[PET-OMat-S (machine-learned potential)] NiAs-type TiSe, Zr_Ti center, 1 of 18 replaced: substitution energy = -0.15 eV
[r2SCAN] hexagonal MgYAu₂ in P6₃/mmc, In_Mg center, 1 of 8 replaced: substitution energy = 0.11 eV
[r2SCAN+SOC] triclinic TaMo₃ in P1̄, W_Mo center (site 3 of 4), 1 of 24 replaced (remark: doubtful: it includes the strain energy of another functional's geometry): substitution energy = 0.13 eV
[HSE06] CsRb2IrO4 in I-4m2, F substituting for O, 1 in 16: substitution energy = -2.43 eV